DFT results

Compound, Case, Functional, Remark, ETS relative to the separated reactants [eV], Energy barrier with respect to the adsorbed state [eV], "ΔE, separated reactants → adsorbed products [eV]", Energy of the separated products relative to the separated reactants [eV]
amorphous HfO2 with 6.7 OH per nm², "reaction O-[C3H9Si]* + HfI4 → O-HfI3* + [C3H9Si]I at a full inhibitor layer of (dimethylamino)trimethylsilane (bound by SiMe3(NMe2) + H* → SiC3H9* + C2H7N; 2.5 per nm²), 1.19 nm² cell", rev-vdW-DF2//r2SCAN+rVV10, not checked against measurements; one patch of a glass that a learned potential made, 1.32, 1.86, -0.46, -1.00